Simulation summary

At the hybrid DFT (HSE06) level, tetragonal GaMn2AgSe4 (space group No. 121) (remark: not the ground state) shows a net magnetization of 1.25 μ_B/atom.
At the HSE03 level, tetragonal CuPt4Fe3 (space group No. 123) shows a net magnetization of 1.41 μ_B/atom.
At the DFT (r2SCAN) level, trigonal Hf2NbCr3N6 (space group No. 156) (external pressure of 10 GPa) shows a net magnetization of 0.61 μ_B/atom.
At the r2SCAN-L level, cubic CuCoIrW (space group No. 216) (external pressure of 4 GPa) shows a net magnetization of 0.28 μ_B/atom.
At the DFT-PBEsol level, tetragonal Au2Co5FeN2 (space group No. 139) shows a net magnetization of 0.93 μ_B/atom.
According to DFT (LDA), Co2Pd (space group P-3m1) has a net magnetization of 1.21 μ_B/atom.
According to DFT (r2SCAN), orthorhombic Co2FeMnAs2 (space group No. 26) has a net magnetization of 1.07 μ_B/atom.
At the DFT-PBEsol level, PdCo2B (space group Cmcm) shows a net magnetization of 0.57 μ_B/atom.